First-principles data

Crystal & Symmetry & Case & Theory & Remark & Result \\
\hline
ordered In₀.₅Ga₀.₅S & - & two-dimensional structure, +0.5% uniaxial strain along a shortest lattice vector & PBE0@PBE & - & calculated band gap 3.34 eV \\
RuIr₂Co & C2/m & +1.6% biaxial strain in the (001) plane & TPSS & - & density of electronic states g(E) within roughly 0.2 eV on either side of the Fermi level 1.142 states/eV per atom; mean Fermi speed 4.157 10⁵ m/s; electron spin polarization in an energy window around EF -11.36 %; largest atomic spin magnetic moment 1.367 μ_B \\
Ti₂AlO₄ & Fd3̄m & at 9 GPa & SCAN & - & density of electronic states g(E) within roughly 0.4 eV on either side of the Fermi level 0.459 states/eV per atom \\
ordered Si₀.₅Ge₀.₅O₂ & I4₁md & -2% uniaxial strain along [001] & PBEsol+D3(BJ) & - & calculated minimum direct band gap 3.230 eV \\
ThCr2Si2-type barium iron arsenide & - & -2.25% biaxial strain in the (110) plane & MACE-MPA-0 (machine-learned potential) & - & ΔE vs. the undeformed cell 9.422 meV per atom; average of the two in-plane principal stresses (tension taken as positive) -3.514 GPa \\
ZnBi & Pbca & +4.5% biaxial strain in the (001) plane & GGA-PBEsol & doubtful & ΔE vs. the undeformed cell 21.98 meV per atom \\
aluminium monoxycarbide & P6̄m2 & at 9 GPa & r2SCAN meta-GGA & without LO-TO splitting & highest phonon wavenumber at q = 0 (without LO–TO splitting) 822 1/cm \\
Mn₂Te₃ & R3̄c & +1.6% biaxial strain in the (0001) plane & GGA-PBEsol & - & net spin moment 0.00 μ_B/atom \\
Sn3Si5 & R3m & +1% biaxial strain in the (0001) plane & GGA-PBE & doubtful & density of electronic states g(E) within roughly 0.2 eV on either side of the Fermi level 0.027 states/eV per atom \\
B2 WMo & Pm-3m & - & GGA-PBE & - & bulk modulus K 283 GPa \\
ordered CuIn₀.₅Ga₀.₅O₂ & P3̄m1 & +2.25% shear strain between [1-100] and [0001] & GGA-PBEsol & - & calculated band gap 0.45 eV \\
TaAl & Cmmm & - & r2SCAN meta-GGA & doubtful & a-axis length 3.791 Å; unit-cell parameter b 4.164 Å \\